| Formula | Symmetry | Method | Energy of mixing from MgAg2SiS4 and ZnAg2SiS4 in the I-42m structure [meV/atom] |
|---|---|---|---|
| MgZnAg4Si2S8 | #38 | LDA | 4.119 |